DFT results

compound & symmetry & system & theory & remark & result \\
\hline
RuRh$_{4}$Pt$_{7}$ & P-3m1 & Pd$_{Rh}$ defect (site 1 of 2), 6.25% Pd & GGA-PBEsol & - & D(E) averaged from about 0.4 eV below to about 0.4 eV above E$_{F}$ 1.501 states/eV per atom \\
Zr$_{5}$AlSn$_{2}$ & C2/c & Zr$_{i}^{×}$ defect, 32-atom cell & HSE & - & D(E) averaged from about 0.4 eV below to about 0.4 eV above E$_{F}$ 0.591 states/eV per atom \\
Ca$_{3}$Co$_{4}$Si$_{4}$ & I-42m & Ga$_{Si}$ defect, 1 in 12 & r²SCAN & - & length of lattice vector a 7.102 Å; lattice parameter c 7.103 Å; ⟨d⟩ from the doped site to its 4 NNs 2.413 Å; per-atom volume change ΔV/V$_{0}$ 0.748 % \\
CaMgLa$_{4}$Zn$_{6}$ & I4/mmm & - & PET-OMat-S (machine-learned potential) & - & bulk elastic modulus 40 GPa \\
ScGe$_{2}$ (001) & Cmcm & 3.8 Å film & BEEF-vdW & doubtful: it includes the strain energy of another functional's geometry & surface energy σ 0.89 J/m2 \\
ordered TiBr$_{0.5}$I$_{2.5}$ & Amm2 & Se$_{I}$ defect (site 2 of 3), 1 in 20 & r2SCAN+D3(BJ) & doubtful: the cells may differ in a second way, such as a distortion that only some of them made, so their differences needn't come from the stated change & length of lattice vector a 6.381 Å; per-atom volume change ΔV/V$_{0}$ -3.016 % \\
Ti$_{10}$CuSb$_{5}$ & C2 & Zr$_{Ti}$ defect (6-fold site), 1 in 20 & HSEsol & - & D(E) averaged from about 0.4 eV below to about 0.4 eV above E$_{F}$ 0.538 states/eV per atom \\
Rb2PuO2Cl4 & C2/m & N substituting for O, 25% N & mTASK & - & net spin magnetic moment per cell 4.997 μ_B; largest atomic spin magnetic moment 3.539 μ_B \\
CePdIn$_{4}$ (110) & Cmcm & 4.4 Å film & BEEF-vdW & - & total magnetic moment per atom 0.21 μB/atom \\
CaSnF$_{6}$ (001) & Fm-3m & 12.7 Å film & GGA-PBEsol & - & surface energy σ 0.31 J/m2 \\
Sc$_{5}$Ru$_{4}$Rh & P4/mmm & - & GGA-PBEsol & - & bulk elastic modulus 155 GPa \\
SbTeCl & P3m1 & Te$_{Cl}^{×}$ defect, 27-atom cell & rVV10 & doubtful: the moment doesn't fit the electron count, so bands are partly filled on this k-mesh & net spin magnetic moment per cell 0.748 μ_B; largest atomic spin magnetic moment 0.229 μ_B \\